One impact of a neutral 15 eV Ar atom on clean Cu(111) (launched straight down at a 0 K slab, toward a spot 0.1 Å from the middle of the widest space between top atoms, on a line 1.36 Å from one top Cu and 1.47 Å from a second, depths counted down from the highest host atom, negative values lying above it) was studied in r²SCAN molecular dynamics (remark: one trajectory, not a mean), where its kinetic energy of the slab (at 1.3 fs) equals 0.00 eV, its kinetic energy of the slab (at 8.9 fs) equals 0.00 eV, its kinetic energy of the slab (at 16.6 fs) equals 0.00 eV, its kinetic energy of the slab (at 24.5 fs) equals 0.02 eV, its kinetic energy of the slab (at 33.3 fs) equals 0.42 eV and its kinetic energy of the slab (at 37.8 fs) equals 1.54 eV.
Within r²SCAN+rVV10 with PBEsol's Born charges and ε∞, rutile TiO2 with 1 Sc for Ti and 1 Ta for Ti in 8 formula units (lowest arrangement found, stress-free, space group Cm, the ideal rutile cell's axes a ≤ b, single domain at 0 K and fixed strain) (remark: this method missed its lab check; a very soft mode makes the permittivity uncertain along one axis; functionals give different space groups; the cell is polar, so this may be a frozen ferroelectric's response; undoped rutile TiO2 comes out much too soft) is found to have a mean static permittivity of 397, a static permittivity along a of 540, a static permittivity along b of 540 and a static permittivity along c of 122.
Within PBEsol, L12 TiPt3 (Pm-3m) (r2SCAN-relaxed structure) is found to have a mean Fermi velocity of 4.56 ×10⁵ m/s.
Within transition-state theory on ωB97M-V//r²SCAN+rVV10, the reaction O-H* + HfCp2Cl2 → O-Hf(C5H5)2Cl* + HCl (HfCp2Cl2 = dichlorobis(cyclopentadienyl)hafnium) on amorphous TiO2 with 4.1 OH per nm² (1.46 nm² cell, gas at 10 Pa) (remark: not checked against measurements; one patch of a glass that a learned potential made) is found to have a Arrhenius activation energy of desorption of the gaseous product (250 °C) of 0.53 eV and a log10 of the rate constant of desorption of the gaseous product in s⁻¹ (250 °C) of 10.2.
The reaction [C5H7O2]* + Ru(tmm)(CO)3 → [C5H7O2]Ru(tmm)(CO)2* + CO (Ru(tmm)(CO)3 = tricarbonyl(trimethylenemethane)ruthenium) at a full inhibitor layer of acetylacetone (enol) (bound by Hacac + OH* → C5H7O2* + H2O; 3.6 per nm²), less one molecule per cell, on a-Al2O3 slab with 7.2 surface OH per nm² (1.11 nm² supercell) was studied in HSE06-D3(BJ)//r²SCAN+rVV10 (remark: not checked against measurements; one patch of a glass that a learned potential made; the slab has a lower form), where its reaction energy (from the separated reactants to the adsorbed products) equals 0.79 eV and its reaction energy (from the separated reactants to the separated products) equals 0.93 eV.
the isolated neutral O–Mo diatomic system (lowest potential curve found, separated-atom asymptote set to zero) was studied in scalar-relativistic LDA (remark: not checked against measurements), where its interaction energy (0.45 Å apart) equals 916.4 eV, its interaction energy (0.5 Å apart) equals 680.0 eV, its interaction energy (0.6 Å apart) equals 381.1 eV, its interaction energy (0.7 Å apart) equals 209.6 eV, its interaction energy (0.8 Å apart) equals 114.0 eV and its interaction energy (0.9 Å apart) equals 61.41 eV.
AlCl3 adsorbed on bare Co(0001) (coverage 1.19 per nm², intact) was studied in r²SCAN+rVV10 (remark: at best metastable, as a reacted form is lower in r2SCAN+rVV10), where its net Bader charge on the adsorbate equals 0.02 e, its work function change on adsorption equals 0.17 eV and its magnitude of the adsorbate's Hirshfeld spin moment equals 0.11 μB.
Within rev-vdW-DF2, NH2 adsorbed on the Ru(0001)(2×2)-O surface with O in hcp hollows at 1/4 ML (molecularly adsorbed at 0.99 per nm²) (remark: not checked against measurements) is found to have an adsorption energy (negative if bound) of -3.14 eV.
Dicarbonyl(methylcyclopentadienyl)(nitrosyl)molybdenum adsorbed on a full inhibitor layer of aniline (bound by aniline → C6H6N* + ½ H2; 2.0 per nm²), less one molecule per cell, on clean W(110) (cell footprint 1.48 nm², gas pressure set to 10 Pa) was studied in transition-state theory on r²SCAN+rVV10 (remark: not checked against measurements; the adsorbed molecule has taken so much charge that it has all but reacted; with estimated vibrations), where its log10 of the equilibrium fractional coverage by the intact molecule, ignoring reactions (250 °C) equals 0.0.
RhF(ads) → Rh(ads) + F(ads) on N-covered Rh(111) (6.0 N atoms/nm²) (surface cell area 1.01 nm²) was studied in optB88-vdW//rev-vdW-DF2 (remark: this method puts whole depositions too far uphill; the layer has a lower arrangement that the search missed), where its reaction energy (each species adsorbed separately) equals 0.38 eV.
The reaction N-H* + SiH2Cl2 → N-SiH2Cl* + HCl (first ligand exchange) on AlN(10-10) with full NH2 coverage of the surface Al sites and full H coverage of the surface N sites (one per site) (0.93 nm² surface cell) was studied in ωB97M-V//r²SCAN+rVV10 (remark: not checked against measurements), where its adsorption energy before reaction (negative if bound) equals -1.01 eV, its reaction energy (from the separated reactants to the separated products) equals -0.06 eV, its reaction energy (from the separated reactants to the separated products, at the best site found) equals -0.24 eV, its reaction energy (from the separated reactants to the adsorbed products, before desorption) equals -0.45 eV and its desorption energy of the gaseous product equals 0.39 eV.
Within LAK on r²SCAN geometries, InGaZnO4 (R3m) with Sc on 25% of the Ga sites (3.1×10²¹ cm⁻³) (crystal with Ga and Zn in separate layers, periodic array of neutral dopants, at the undoped r2SCAN lattice, no spin-orbit coupling) (remark: the same calculation in HSE06 missed its lab check) is found to have a computed change in the band gap on doping (between the host-like band edges) of 0.246 eV.